DFT results

Calculations on a (001) slab of Y2Pt2In3 in #12 (13.6 Å film) with HISS yield a calculated band gap of 0.00 eV.
With HSE, we obtain for the (100) surface of RaBe2P2 in I4/mmm (5.6 Å film) a calculated band gap of 0.52 eV.
Calculations on the (100) surface of PdNiAu6 in I4/mmm (6.0 Å film) with HISS yield a calculated band gap of 0.00 eV.
Calculations on Cd4S3Te in Cm with evGW0@r²SCAN yield a calculated band gap of 0.73 eV.